| Formula | System | Theory | Remark | Total in-plane IR intensity per cell (both components added) [km/mol] |
|---|---|---|---|---|
| α-cristobalite SiO2(101) with 4.9 single silanols per nm² | band of the scissor of CH2 bonded to C and N (mixed with the antisymmetric deformation of CH3 bonded to C; one mode per cell) at the reacting site before the step O-Hf(NEtMe)(OH)2* + H2O → O-Hf(OH)3* + HNEtMe (earlier: Hf(NEtMe)4 binds at O-H and loses NEtMe as HNEtMe, then H2O replaces the grafted group's NEtMe with OH, releasing HNEtMe (twice)), 1.6 nm² cell | DFT-PBEsol | not checked against measurements; rough, from few k-points | 2.9 |